MgHfO3 (space group R3c, No. 161) by fully quasi-harmonic phonons in HSE06 (with r²SCAN's k-mesh correction) => average linear thermal expansion coefficient at 300 K (HSE06, full QHA) 7.7 ppm/°C
BaGe7N10 (space group Pc, No. 7) by DFT-PBEsol => density 5.19 g/cm3, ΔE vs. competing phases 34 meV atom⁻¹
triclinic CaGe2O5 by DFT-HSE06 => net magnetization 0.00 μB per atom
Sn2SiS6 (space group C2/c, No. 15) by DFT-HSE06 => calculated Eg 2.73 eV